Computed values

Calculations on a neutral Cu interstitial in SnTe2 in I41/amd (24-atom cell, Sn-rich) with r²SCAN yield a defect formation energy of -0.2 eV.